Relaxed structures from a DFT study of a Ga vacancy near the interface of Al2O3 on Ga-terminated GaAs(001)

They can include metastable forms and reference structures, such as a clean host or a free molecule. Learned potentials proposed many of the starting structures, and made any amorphous part.

A periodic cell (Al56As48Ga55H2O95, charge +1), relaxed in HSE06:
256
Lattice="11.3358 0 0 0 11.3358 0 -0.0466 0.1965 31.2178" pbc="T T T"
Ga 8.654 8.661 0.161
Ga 2.553 8.787 0.23
Ga 8.146 2.704 0.26
O 1.728 4.048 0.258
Ga 5.788 5.45 0.333
Ga 0.127 11.217 0.337
Ga 5.243 0.431 0.489
Ga 2.843 2.855 0.99
As 9.796 4.245 1.405
As 1.229 7.114 1.483
As 7.062 7.206 1.511
As 4.082 10.008 1.721
As 9.881 10.012 1.758
As 6.947 1.417 1.885
As 1.328 1.286 1.959
As 4.365 4.379 1.978
Ga 11.191 2.913 3.014
Ga 8.436 5.663 2.957
Ga 2.661 5.778 3.013
Ga 5.602 8.557 2.999
Ga 11.264 8.481 3.078
Ga 8.43 11.333 3.206
Ga 2.772 11.284 3.335
Ga 5.689 2.903 3.368
As 4.141 7.161 4.432
As 9.818 1.505 4.547
As 1.313 4.291 4.459
As 9.806 7.073 4.485
As 6.982 9.91 4.547
As 1.285 9.874 4.629
As 4.214 1.419 4.67
As 7.136 4.328 4.655
Ga 2.719 2.873 5.933
Ga 5.524 5.721 5.867
Ga 11.231 5.674 5.9
Ga 2.753 8.465 5.95
Ga 11.203 0.044 5.97
Ga 8.421 8.518 5.95
Ga 8.44 2.79 6.105
Ga 5.67 11.352 6.06
As 4.193 4.268 7.319
As 1.332 7.073 7.336
As 1.332 1.442 7.371
As 9.846 4.306 7.402
As 6.913 7.124 7.365
As 4.172 9.886 7.388
As 9.791 9.953 7.412
As 7.1 1.278 7.603
Ga 2.769 5.678 8.705
Ga 11.289 8.543 8.727
Ga 5.653 2.887 8.754
Ga 11.254 2.869 8.793
Ga 8.422 5.745 8.804
Ga 2.75 11.352 8.807
As 5.684 8.648 8.901
Ga 8.415 11.02 9.233
As 4.176 1.514 10.148
As 1.341 4.337 10.148
As 4.151 7.152 10.126
As 9.863 1.449 10.234
As 7.014 4.329 10.217
As 9.803 7.245 10.161
As 1.313 9.992 10.226
Ga 8.419 9.027 11.262
Ga 11.28 5.817 11.532
Ga 8.457 2.9 11.607
Ga 2.756 2.969 11.586
Ga 5.67 5.862 11.6
Ga 2.764 8.608 11.622
Ga -0.012 0.156 11.701
Ga 5.465 0.335 11.808
As 7.065 7.475 12.844
As 4.182 4.414 12.921
As 9.912 4.364 12.914
As 1.348 7.148 13.024
As 4.255 10.017 13.024
As 9.888 10.018 13.019
As 7.064 1.528 13.135
As 1.419 1.587 13.076
Ga 8.506 5.91 14.13
Ga 5.506 3.037 14.417
Ga 11.296 3.042 14.449
Ga 2.806 5.744 14.442
Ga 2.907 0.206 14.453
Ga -0.019 8.619 14.471
Ga 8.485 11.329 14.514
Ga 5.617 8.626 14.554
As 7.04 4.559 15.516
As 9.89 1.547 15.799
As 9.849 7.091 15.803
As 1.591 9.996 15.765
As 4.032 7.261 15.858
As 4.153 1.692 15.98
As 1.39 4.36 15.956
As 7.107 9.99 16.075
Ga 8.235 2.975 16.87
Ga 0.239 0.23 16.973
Ga 5.636 5.882 17.016
Ga 5.844 0.44 17.227
Ga 0.179 6.012 17.325
Ga 8.218 8.058 17.345
Ga 2.396 2.751 17.611
Ga 2.647 8.637 17.706
O 7.017 1.835 17.848
O 6.673 7.207 17.944
O 0.91 7.718 17.896
H 5.051 4.791 17.979
O 1.315 1.26 18.175
O 8.709 3.741 18.448
O 11.191 10.435 18.418
O 4.315 8.414 18.632
O 4.81 11.269 18.679
Al 11.107 8.731 18.814
O 11.263 5.103 18.912
O 9.432 8.034 18.852
O 2.853 3.907 18.996
O 2.343 10.007 19.206
Al 7.554 2.463 19.479
Al 5.815 7.632 19.541
Al 1.133 11.311 19.553
Al 10.034 3.899 19.676
Al 4.053 9.767 19.792
Al 5.216 0.814 20.112
O 6.385 3.795 20.065
Al 4.386 4.061 20.098
Al 1.382 4.773 20.134
O 4.914 6.062 20.209
O 6.93 0.777 20.292
O 9.146 2.316 20.275
O 0.351 3.19 20.338
O 1.882 6.613 20.289
O 7.342 6.919 20.393
O 6.072 9.326 20.42
Al 8.879 7.706 20.578
O -0.02 8.612 20.585
O 4.355 2.25 20.702
Al 7.229 5.209 20.808
O 10.9 11.292 20.77
O 9.041 4.921 20.86
O 1.859 0.902 20.991
Al 3.468 6.705 21.044
O 8.737 9.386 21.1
O 3.856 8.452 21.152
Al 7.33 10.519 21.197
O 4.286 11.037 21.173
Al 9.734 1.139 21.338
O 3.074 4.664 21.279
Al 0.568 7.086 21.411
O 0.297 5.308 21.643
Al 10.402 9.815 21.592
Al 0.895 2.221 21.66
Al 3.387 1.198 21.824
O 9.886 7.15 22.043
O 8.562 0.26 22.218
Al 5.028 9.271 22.258
Al 9.984 5.272 22.391
O 6.746 5.206 22.521
O 10.759 1.866 22.602
O 2.163 2.737 22.814
O 6.473 10.332 22.834
O 3.548 6.566 22.912
Al 2.976 4.476 23.035
O 1.05 7.689 23.017
O 6.042 7.874 23.04
O 6.666 2.109 23.272
O 9.01 3.86 23.312
Al 5.385 6.188 23.334
O 10.748 9.691 23.323
O 3.982 0.851 23.459
Al 7.219 3.797 23.511
O 4.623 4.381 23.623
O 3.721 9.406 23.598
Al 7.659 0.344 23.755
Al 10.65 7.625 23.825
Al 2.644 7.923 23.797
Al 9.831 2.459 23.992
O 10.626 5.828 24.022
Al 7.14 8.852 24.1
O 1.482 0.679 24.273
Al 5.332 1.61 24.285
Al 0.376 10.658 24.479
Al 3.075 10.894 24.452
Al 1.528 2.563 24.61
O 2.021 4.432 24.555
O 8.245 10.184 24.567
O 8.768 7.806 24.689
O 8.759 1.39 24.836
O 11.15 3.083 24.948
O 1.764 9.682 25.011
O 5.296 6.284 25.086
O 6.422 0.488 25.215
O 6.808 4.209 25.16
Al 5 4.454 25.411
Al 10.862 4.8 25.391
O 4.669 2.644 25.518
O 2.316 7.176 25.468
Al 9.477 9.373 25.508
O 11.017 8.171 25.566
O 6.113 8.946 25.63
O 10.606 10.765 25.833
O 3.986 11.39 25.931
Al 2.235 5.453 26.011
Al 1.329 8.457 26.226
O 9.386 5.12 26.33
Al 7.786 1.14 26.417
O 2.014 2.286 26.374
Al 5.85 7.324 26.353
Al 5.64 10.514 26.37
Al 8.957 7.085 26.504
Al 3.694 1.722 26.601
O 3.744 4.864 26.645
Al 7.598 4.56 26.715
O 0.617 5.222 26.73
O 7.336 6.494 26.825
O 7.913 2.767 27.041
O 8.877 8.896 27.103
O 4.609 7.221 27.599
Al 10.526 11.066 27.562
O 6.665 11.481 27.617
O 9.06 0.662 27.803
Al 0.85 2.279 27.774
O 6.039 4.518 27.795
O 2.074 9.003 27.753
O 4.816 9.825 27.843
O 0.683 0.537 28.033
O 10.665 3.144 27.989
O 9.946 6.898 27.994
Al 10.4 5.154 28.088
O 4.334 1.662 28.219
Al 4.496 5.523 28.265
Al 9.004 2.64 28.427
Al 3.732 8.528 28.39
O 10.998 9.684 28.526
O 8.615 4.496 28.743
Al 9.654 8.524 28.765
Al 4.827 11.303 28.761
Al 1.414 10.335 28.92
O 1.846 2.809 29.125
O 3.033 5.339 29.131
Al 7.684 11.432 29.213
Al 6.94 4.836 29.285
O 3.015 11.266 29.286
Al 3.12 1.688 29.531
O 0.09 5.313 29.588
O 5.674 6.001 29.747
O 8.41 9.817 29.725
Al 1.707 4.543 29.8
O 8.286 1.824 29.879
O 3.491 8.452 30.066
O 5.995 11.429 30.086
H 10.762 0.95 30.444
O 9.769 7.691 30.471
O 1.169 10.123 30.71
O 6.902 4.192 30.919
O 3.908 1.922 31.066
Ga 10.837 6.222 31.135

A periodic cell (Al56As48Ga55H2O95, net moment 1 μB), relaxed in HSE06:
256
Lattice="11.3358 0 0 0 11.3358 0 -0.0466 0.1965 31.2178" pbc="T T T"
O 1.766 4.06 0.243
Ga 8.675 8.657 0.17
Ga 2.58 8.788 0.245
Ga 8.171 2.674 0.29
Ga 0.137 11.212 0.342
Ga 5.827 5.447 0.352
Ga 5.277 0.435 0.502
Ga 2.88 2.873 0.987
As 9.828 4.24 1.382
As 1.267 7.112 1.485
As 7.083 7.226 1.509
As 4.129 10.008 1.729
As 9.902 10.002 1.772
As 1.361 1.293 1.925
As 6.99 1.36 1.934
As 4.401 4.386 1.984
Ga 8.495 5.692 2.92
Ga 11.226 2.912 2.99
Ga 2.721 5.803 3.035
Ga 11.308 8.486 3.083
Ga 5.637 8.568 3.057
Ga 8.443 11.224 3.312
Ga 2.808 11.308 3.312
Ga 5.727 2.908 3.37
As 1.381 4.278 4.423
As 9.85 1.503 4.508
As 9.869 7.06 4.46
As 4.184 7.182 4.486
As 7.157 4.418 4.577
As 1.344 9.896 4.611
As 4.244 1.425 4.659
As 7.066 9.713 4.731
Ga 11.325 5.681 5.847
Ga 11.246 0.054 5.928
Ga 2.773 2.912 5.943
Ga 8.504 2.932 5.953
Ga 5.701 5.871 5.964
Ga 2.799 8.524 5.99
Ga 5.701 11.327 6.014
Ga 8.433 8.069 6.268
As 1.322 1.5 7.344
As 4.207 4.394 7.292
As 9.887 4.377 7.329
As 9.814 9.941 7.305
As 7.041 1.542 7.361
As 1.316 7.159 7.352
As 4.174 10.004 7.454
Ga 8.436 6.169 8.265
Ga 8.451 0.073 8.704
Ga 5.623 3.025 8.745
Ga 2.783 5.785 8.713
As 5.66 8.495 8.711
Ga 2.747 0.158 8.831
Ga 11.247 2.944 8.767
Ga 11.284 8.665 8.779
As 7.085 4.591 9.96
As 1.353 4.386 10.133
As 9.791 7.236 10.09
As 9.807 1.518 10.177
As 4.194 1.602 10.166
As 4.121 7.289 10.214
As 1.334 10.081 10.238
As 6.95 10.061 10.159
Ga 8.37 3.033 11.48
Ga 5.649 5.846 11.525
Ga 11.245 5.824 11.484
Ga 5.577 0.178 11.591
Ga 11.245 0.17 11.648
Ga 2.733 2.982 11.564
Ga 8.405 8.626 11.56
Ga 2.724 8.698 11.706
As 4.153 4.434 12.899
As 9.873 4.372 12.881
As 1.36 1.593 13.041
As 6.99 1.576 13.015
As 1.283 7.177 13.013
As 6.967 7.298 13.022
As 9.83 10.026 13.011
As 4.239 10.105 13.05
Ga 8.473 5.808 14.222
Ga 2.854 0.219 14.44
Ga 5.472 3.014 14.363
Ga 11.253 3.043 14.416
Ga 2.762 5.767 14.41
Ga 8.405 11.399 14.441
Ga 11.267 8.639 14.473
Ga 5.537 8.663 14.578
As 6.98 4.489 15.563
As 9.854 1.54 15.777
As 9.82 7.084 15.813
As 1.552 10.003 15.763
As 1.354 4.364 15.932
As 3.984 7.254 15.874
As 4.111 1.702 15.97
As 7.078 10.015 16.048
Ga 8.2 2.93 16.885
Ga 0.202 0.231 16.965
Ga 5.605 5.877 17.023
Ga 5.799 0.436 17.214
Ga 0.154 6.011 17.319
Ga 8.192 8.068 17.332
Ga 2.371 2.756 17.591
Ga 2.629 8.618 17.685
O 6.982 1.808 17.879
O 6.65 7.214 17.939
O 0.889 7.714 17.901
H 5.011 4.813 18.019
O 1.282 1.266 18.17
O 11.161 10.441 18.422
O 8.695 3.709 18.456
O 4.296 8.409 18.645
O 4.789 11.25 18.681
O 9.41 8.047 18.849
Al 11.089 8.735 18.808
O 11.246 5.096 18.91
O 2.823 3.904 18.996
O 2.314 10.004 19.204
Al 7.538 2.452 19.494
Al 5.804 7.634 19.541
Al 1.114 11.316 19.542
Al 10.019 3.89 19.677
Al 4.014 9.762 19.792
Al 5.205 0.799 20.105
O 6.374 3.793 20.073
Al 4.374 4.055 20.086
Al 1.37 4.767 20.121
O 4.914 6.069 20.223
O 6.916 0.765 20.313
O 9.128 2.313 20.3
O 0.334 3.185 20.342
O 1.876 6.606 20.287
O 7.338 6.917 20.387
O 6.063 9.316 20.444
Al 8.874 7.706 20.573
O 11.301 8.605 20.582
O 4.346 2.241 20.69
Al 7.22 5.209 20.807
O 10.893 11.289 20.776
O 9.032 4.919 20.86
O 1.851 0.903 20.986
Al 3.461 6.701 21.044
O 8.73 9.381 21.11
O 3.831 8.452 21.161
Al 7.324 10.514 21.207
O 4.271 11.03 21.174
Al 9.731 1.134 21.349
O 3.075 4.66 21.278
Al 0.563 7.082 21.406
O 0.291 5.305 21.64
Al 10.397 9.81 21.593
Al 0.891 2.221 21.66
Al 3.38 1.195 21.819
O 9.88 7.146 22.044
O 8.561 0.252 22.227
Al 5.025 9.268 22.248
Al 9.98 5.27 22.389
O 6.752 5.207 22.525
O 10.762 1.859 22.61
O 2.163 2.736 22.813
O 6.47 10.329 22.845
O 3.546 6.558 22.914
Al 2.983 4.476 23.034
O 1.049 7.685 23.013
O 6.04 7.873 23.038
O 6.671 2.108 23.274
O 9.013 3.857 23.313
Al 5.387 6.187 23.33
O 10.75 9.688 23.324
O 3.984 0.852 23.455
Al 7.223 3.796 23.513
O 4.63 4.377 23.621
O 3.725 9.403 23.598
Al 7.663 0.344 23.762
Al 10.649 7.621 23.825
Al 2.644 7.921 23.794
Al 9.836 2.459 23.997
O 10.629 5.824 24.02
Al 7.138 8.857 24.096
O 1.488 0.676 24.273
Al 5.335 1.606 24.284
Al 0.38 10.654 24.478
Al 3.081 10.891 24.451
Al 1.536 2.561 24.611
O 2.032 4.429 24.557
O 8.248 10.183 24.572
O 8.776 7.805 24.688
O 8.767 1.388 24.839
O 11.159 3.083 24.948
O 1.768 9.678 25.01
O 5.305 6.281 25.082
O 6.427 0.49 25.216
O 6.817 4.204 25.165
Al 5.01 4.45 25.409
Al 10.872 4.8 25.392
O 4.672 2.641 25.517
O 2.323 7.174 25.467
Al 9.481 9.37 25.511
O 11.024 8.166 25.566
O 6.118 8.945 25.63
O 10.613 10.761 25.834
O 3.994 11.387 25.927
Al 2.248 5.451 26.015
Al 1.336 8.454 26.229
O 9.396 5.114 26.332
Al 5.863 7.321 26.349
Al 7.8 1.133 26.423
O 2.024 2.282 26.373
Al 5.652 10.515 26.375
Al 8.966 7.082 26.507
Al 3.702 1.715 26.602
O 3.761 4.864 26.643
Al 7.609 4.554 26.724
O 0.628 5.221 26.728
O 7.346 6.488 26.818
O 7.926 2.761 27.045
O 8.885 8.89 27.104
O 4.632 7.221 27.603
Al 10.543 11.062 27.565
O 6.692 11.469 27.613
O 9.082 0.663 27.801
Al 0.865 2.274 27.779
O 6.052 4.506 27.8
O 2.089 8.999 27.751
O 4.824 9.827 27.843
O 0.701 0.532 28.033
O 10.678 3.139 27.992
O 9.954 6.893 27.994
Al 10.408 5.15 28.093
O 4.348 1.651 28.217
Al 4.518 5.522 28.27
Al 9.018 2.629 28.432
Al 3.746 8.523 28.39
O 11.015 9.675 28.519
O 8.624 4.486 28.741
Al 9.665 8.522 28.772
Al 4.83 11.293 28.778
Al 1.429 10.327 28.93
O 1.87 2.813 29.119
O 3.033 5.363 29.102
Al 7.699 11.425 29.22
Al 6.949 4.8 29.302
O 3.025 11.269 29.296
Al 3.14 1.692 29.539
O 0.106 5.313 29.579
O 8.432 9.814 29.724
Al 1.725 4.552 29.79
O 5.689 5.972 29.757
O 8.297 1.812 29.882
O 3.509 8.47 30.064
O 6.014 11.425 30.085
H 10.764 0.921 30.432
O 9.791 7.692 30.469
O 1.185 10.115 30.715
O 6.918 4.157 30.935
O 3.95 1.933 31.06
Ga 10.865 6.225 31.137

A periodic cell (Al56As48Ga55H2O95, charge -1), relaxed in HSE06:
256
Lattice="11.3358 0 0 0 11.3358 0 -0.0466 0.1965 31.2178" pbc="T T T"
O 1.754 4.08 0.228
Ga 8.675 8.69 0.164
Ga 2.572 8.819 0.237
Ga 8.17 2.738 0.265
Ga 5.807 5.486 0.338
Ga 0.139 11.251 0.33
Ga 5.267 0.465 0.493
Ga 2.868 2.899 0.985
As 9.823 4.282 1.393
As 1.264 7.141 1.474
As 7.073 7.256 1.493
As 4.104 10.049 1.712
As 9.905 10.047 1.751
As 1.347 1.329 1.933
As 6.969 1.454 1.88
As 4.378 4.424 1.975
Ga 8.469 5.729 2.938
Ga 11.224 2.958 3.019
Ga 5.613 8.597 3.023
Ga 2.697 5.834 3.053
Ga 11.311 8.52 3.075
Ga 8.457 0.037 3.211
Ga 2.796 11.34 3.326
Ga 5.706 2.946 3.369
As 9.853 1.554 4.529
As 1.334 4.338 4.471
As 9.86 7.11 4.458
As 4.162 7.212 4.466
As 7.013 9.95 4.535
As 7.145 4.425 4.59
As 1.339 9.914 4.612
As 4.211 1.483 4.66
Ga 5.619 5.834 5.942
Ga 11.279 5.75 5.94
Ga 8.423 8.498 5.949
Ga 11.256 0.076 5.954
Ga 2.756 2.949 5.984
Ga 8.468 2.936 6.014
Ga 2.825 8.568 6.03
Ga 5.634 11.35 6.05
As 4.184 4.395 7.347
As 9.823 9.999 7.337
As 1.365 1.469 7.375
As 7.052 1.497 7.395
As 9.862 4.37 7.399
As 1.365 7.141 7.38
As 6.886 7.309 7.413
As 4.305 9.866 7.475
Ga 5.59 2.939 8.754
Ga 11.266 2.907 8.829
Ga 8.355 5.827 8.796
Ga 11.272 8.604 8.757
Ga 2.83 11.35 8.841
Ga 2.856 5.843 8.87
Ga 8.383 11.333 8.862
As 4.34 7.412 10.006
As 6.833 9.826 9.963
As 1.376 4.351 10.145
As 4.22 1.494 10.198
As 9.835 1.47 10.203
As 6.98 4.362 10.21
As 9.816 7.218 10.181
As 1.358 9.978 10.241
Ga 11.284 5.777 11.539
Ga 5.521 5.889 11.54
Ga 8.343 8.703 11.537
Ga 5.724 11.34 11.528
Ga 2.752 2.919 11.572
Ga 8.387 2.876 11.62
Ga 2.838 8.497 11.617
Ga 11.28 0.096 11.654
As 9.881 4.325 12.911
As 4.147 4.375 12.929
As 1.376 1.536 13.048
As 1.322 7.134 13.039
As 6.97 7.272 13.008
As 4.25 10.036 13.002
As 9.851 9.976 13.03
As 6.976 1.454 13.081
Ga 8.468 5.781 14.222
Ga 2.894 0.154 14.417
Ga 5.48 2.958 14.374
Ga 11.266 2.991 14.428
Ga 2.76 5.702 14.433
Ga 11.294 8.595 14.473
Ga 8.429 11.328 14.476
Ga 5.537 8.62 14.558
As 6.984 4.449 15.568
As 9.865 1.497 15.796
As 9.823 7.055 15.816
As 1.574 9.97 15.768
As 3.999 7.195 15.883
As 4.113 1.655 15.979
As 1.347 4.318 15.954
As 7.077 9.964 16.068
Ga 8.211 2.896 16.888
Ga 0.222 0.199 16.969
Ga 5.617 5.828 17.04
Ga 5.808 0.402 17.214
Ga 0.149 5.982 17.317
Ga 8.196 8.041 17.331
Ga 2.377 2.726 17.593
Ga 2.651 8.567 17.65
O 6.985 1.784 17.895
O 0.902 7.679 17.907
O 6.662 7.169 17.956
H 5.03 4.765 18.058
O 1.287 1.241 18.187
O 11.166 10.418 18.431
O 8.699 3.686 18.463
O 4.307 8.39 18.654
O 4.796 11.218 18.689
Al 11.107 8.71 18.802
O 11.246 5.083 18.924
O 9.425 8.024 18.855
O 2.817 3.884 19.006
O 2.312 9.987 19.219
Al 7.546 2.444 19.497
Al 5.816 7.623 19.538
Al 1.12 11.296 19.544
Al 10.022 3.88 19.682
Al 4.004 9.748 19.784
Al 5.218 0.778 20.099
O 6.384 3.782 20.087
Al 4.383 4.043 20.071
Al 1.376 4.751 20.115
O 4.933 6.065 20.233
O 6.925 0.749 20.323
O 9.128 2.31 20.32
O 1.887 6.59 20.288
O 0.334 3.173 20.354
O 7.348 6.916 20.401
O 6.073 9.301 20.46
Al 8.885 7.699 20.57
O -0.022 8.593 20.583
O 4.356 2.222 20.678
Al 7.222 5.207 20.808
O 10.901 11.284 20.781
O 9.037 4.916 20.864
O 1.857 0.89 21
Al 3.472 6.691 21.04
O 8.741 9.375 21.112
O 3.826 8.445 21.168
Al 7.334 10.503 21.21
O 4.283 11.013 21.18
O 3.097 4.653 21.277
Al 9.738 1.126 21.355
Al 0.578 7.073 21.404
O 0.302 5.299 21.647
Al 10.41 9.799 21.585
Al 0.898 2.21 21.667
Al 3.395 1.179 21.808
O 9.887 7.144 22.047
O 8.568 0.246 22.233
Al 5.029 9.271 22.235
Al 9.989 5.271 22.386
O 6.757 5.21 22.529
O 10.768 1.848 22.621
O 2.16 2.746 22.818
O 6.476 10.328 22.85
O 3.55 6.553 22.915
Al 2.987 4.48 23.031
O 1.056 7.686 23.01
O 6.039 7.876 23.042
O 6.676 2.116 23.272
O 9.021 3.861 23.317
Al 5.391 6.189 23.328
O 10.753 9.687 23.322
O 3.988 0.859 23.452
Al 7.231 3.802 23.512
O 4.633 4.378 23.626
O 3.729 9.409 23.597
Al 7.662 0.349 23.759
Al 10.654 7.625 23.818
Al 2.653 7.924 23.783
Al 9.84 2.461 23.998
O 10.634 5.831 24.02
Al 7.134 8.869 24.091
O 1.491 0.684 24.272
Al 5.336 1.62 24.278
Al 3.083 10.898 24.446
Al 0.382 10.664 24.469
Al 1.537 2.572 24.605
O 2.029 4.441 24.554
O 8.246 10.192 24.576
O 8.776 7.814 24.685
O 8.765 1.395 24.839
O 11.158 3.088 24.953
O 1.767 9.69 25.005
O 5.308 6.287 25.081
O 6.424 0.5 25.211
O 6.822 4.216 25.162
Al 5.015 4.458 25.412
Al 10.872 4.808 25.389
O 4.679 2.649 25.519
O 2.326 7.185 25.462
Al 9.485 9.38 25.501
O 11.025 8.174 25.561
O 6.115 8.958 25.628
O 10.614 10.773 25.823
O 3.991 11.397 25.925
Al 2.246 5.463 26.009
Al 1.337 8.466 26.219
O 9.396 5.132 26.324
Al 5.861 7.334 26.343
Al 7.797 1.146 26.416
O 2.024 2.296 26.367
Al 5.65 10.528 26.372
Al 8.966 7.099 26.499
Al 3.701 1.726 26.597
O 3.756 4.873 26.636
Al 7.611 4.57 26.72
O 0.627 5.233 26.725
O 7.346 6.507 26.82
O 7.92 2.775 27.035
O 8.886 8.908 27.096
O 4.62 7.241 27.587
Al 10.538 11.079 27.553
O 6.69 11.486 27.605
O 2.085 9.018 27.742
O 9.08 0.683 27.792
Al 0.859 2.293 27.767
O 6.043 4.531 27.786
O 4.823 9.845 27.841
O 0.695 0.552 28.018
O 10.672 3.159 27.983
O 9.951 6.913 27.987
Al 10.403 5.171 28.086
O 4.346 1.672 28.212
Al 4.502 5.544 28.257
Al 9.012 2.648 28.421
Al 3.74 8.542 28.383
O 11.011 9.694 28.509
O 8.612 4.513 28.717
Al 9.662 8.542 28.766
Al 4.822 11.312 28.774
Al 1.423 10.348 28.919
O 1.864 2.836 29.103
O 3.011 5.394 29.081
Al 7.692 11.45 29.214
Al 6.939 4.85 29.281
O 3.017 11.293 29.28
Al 3.132 1.716 29.53
O 0.092 5.333 29.575
O 5.665 6.006 29.737
O 8.426 9.839 29.711
Al 1.712 4.575 29.777
O 8.291 1.843 29.869
O 3.501 8.495 30.055
O 6.008 11.448 30.076
H 10.782 0.963 30.411
O 9.786 7.718 30.461
O 1.178 10.145 30.701
O 6.922 4.222 30.913
O 3.937 1.961 31.048
Ga 10.862 6.25 31.14
